Within DFT (r2SCAN), orthorhombic Mg$_{2}$SiO$_{4}$ (magnesium orthosilicate) in Pbam, #55 is found to have a total energy with respect to the Pnma structure of 166.2 meV/atom.

Within DFT (PBEsol), anatase (titanium dioxide) is found to have a total energy with respect to the Pnma structure of -54.62 meV/atom.

cubic CsPbBr3 in Pm-3m was studied in PBE+D3 (remark: doubtful: it includes the strain energy of another functional's geometry), where its total energy with respect to the Pnma structure equals 12.46 meV/atom.